At the SevenNet-0 (machine-learned potential) level, BaSrS2O8 (#164) shows a GH of 18.51 GPa, a Young's modulus (Voigt–Reuss–Hill average) of 49.14 GPa, an elastic stiffness coefficient c11 of 73.89 GPa, an elastic stiffness coefficient c12 of 36.94 GPa, an elastic stiffness coefficient c13 of 33.26 GPa and an elastic stiffness coefficient c33 of 71.75 GPa.
According to DFT-r2SCAN, Sc3Y2Ga2N7 (#160) (at p = 12 GPa) has an a of 3.179 Å, a unit-cell parameter c of 53.47 Å, a calculated density of 5.856 g/cm^3, a mean nearest-neighbour distance of 2.211 Å, a shortest Y–neighbor distance in the first coordination shell of 2.311 Å and a maximum first-shell Y–neighbour separation r_max of 2.336 Å.
At the PET-OMAD-S (machine-learned potential) level, Lu3HfN4 (#65) shows a V/N of 12 A^3/atom.
At the rVV10 level, C8H10P2 (P21/c) (at 4 GPa) shows an electron band mass of 1.66 mₑ.
At the DFT-r2SCAN level, La4SnSbTe2 (#10) shows a density of states within about 0.2 eV of the Fermi energy of 0.326 states/eV per atom, a GH of 30.09 GPa, a Young's modulus (Voigt–Reuss–Hill average) of 75.93 GPa, a Poisson's ratio (Voigt–Reuss–Hill average) of 0.262, a longitudinal wave speed cL in a polycrystal of 3.878 km/s and a vt (polycrystal) of 2.203 km/s.
According to DFT-r2SCAN, Cu6SnGe (#123) has a density of states within about 0.2 eV of the Fermi energy of 0.295 states/eV per atom.
According to HISS, CH3F2NOS (#2) (-1% equibiaxial strain in (100)) has a computed band gap of 7.9 eV.
According to DFT-HSE06, Au6InSb (#25) ([100] axis strained by +3%, remaining dimensions unchanged) has a computed band gap of 0.0 eV.